DFT results

## MgPd2Sb (space group Fm-3m), dilute Cu solute
r2SCAN results
remark: it replaces Mg
solution enthalpy at the solid solubility limit: 0.21 eV
ΔV: -5.3 Å³ per solute atom

## (100)-oriented CoSi$_{3}$P$_{3}$ surface (space group P2$_{1}$), outermost layer Si, subsurface 2 P, Si and Si, from the bulk band edges
HSE06 results
ionization energy: 5.79 eV

## (100)-oriented LaGaOSe$_{2}$ surface (space group Pca2$_{1}$), outermost layer a half layer of La$_{2}$Se$_{2}$, subsurface Se
r2SCAN results
E$_{surf}$: 0.61 J m-2

## (20-1)-oriented K$_{4}$Ti$_{3}$S$_{14}$ surface (space group C2/c), outermost layer a half layer of K$_{2}$S$_{4}$, subsurface S, Ti, S, S, S, K, S, Ti, S, K, S, S, S, Ti, S, K$_{2}$S$_{4}$ and S, from the bulk band edges
HSE06 results
ionization energy: 5.37 eV